Compound; Symmetry; Case; Theory; Remark; Result
Ba2NbSnO6; P4/mmm; at 10 GPa; GGA-PBE; -; density of states within about 0.2 eV of the Fermi level 0.318 states/eV per atom
TiNbO4; I-4m2; +3.6% biaxial strain in the (001) plane; CHGNet 0.3.0 (machine-learned potential); -; volume 13 Å³/atom
GaAlAsSb; R3m; -2% (0001) biaxial strain; PET-MAD-S 1.6+D3(BJ) (machine-learned potential); without LO-TO splitting; highest zone-center phonon frequency 347 cm-1
Ce2ZrO6; P-3m1; +0.8% biaxial strain in the (0001) plane; GGA-PBE; -; "mean electronic relative permittivity 7.393; long-wavelength refractive index (mean over directions) 2.719"
potassium bismuth titanium oxide KBiTi2O6; I-42m; -; GGA-PBEsol; -; "lowest optical phonon at the zone centre (negative if imaginary) -143.6 cm⁻¹; mean electronic relative permittivity 8.051; long-wavelength refractive index (mean over directions) 2.837; birefringence (extraordinary less ordinary index) 0.035"
Ni-Al compound NiAl2; P-3m1; under uniaxial strain of -1.6% in the [0001] direction; rev-vdW-DF2; -; density of states within about 0.2 eV of the Fermi level 0.418 states/eV per atom
beta-quartz SiO2; -; -; GGA-PBEsol; -; energy relative to the Pccn structure -3.80 meV/atom
cobalt nickel boride CoNiB; Fmmm; -3.6% (100) biaxial strain; revTPSS; -; "density of states within about 0.2 eV of the Fermi level 0.812 states/eV per atom; spin polarisation near the Fermi level -36.15 %; largest spin moment on one atom 0.762 μB; energy relative to the unstrained cell 40.49 meV/atom; mean in-plane stress, positive in tension -21.92 GPa"